Simulation summary

At the r2SCAN level, the complex formed by S incorporated on the O sublattice and Al incorporated on the Hf sublattice (S_O–Al_Hf) in m-HfO2 (remark: the host may rearrange around Al_Hf–S_O(+5); Al_Hf–S_O(+5) may not be converged; the host may rearrange around S_O(+6); S_O(+6) may not be converged; a level of Al_Hf–S_O may be missing) shows a binding energy (positive if they attract) (Al_Hf(-1) + S_O(+6) → Al_Hf–S_O(+5)) of 3.61 eV.